Computed values

According to HSE06, interstitial O near the interface of amorphous HfO2 on amorphous InGaZnO4 (1.1 Å into the amorphous InGaZnO4 from interface 1, bonded to 1 Hf + 1 O + 1 Zn at charge +2, bonded to 2 In + 1 Zn at charge -2) (remark: one site in one model; a metastable level; includes a wider rearrangement of the stack; the defect moves or rebonds away from this site; not converged with the cell's size; this method missed its lab check) has a separation between the amorphous InGaZnO4 conduction-band edge and the 0/-1 trap level, E_C − E_t of 1.47 eV, an E_t − E_v (0/-1), a-HfO2 of 0.89 eV and a separation between the amorphous HfO2 conduction-band edge and the 0/-1 trap level, E_C − E_t of 4.66 eV.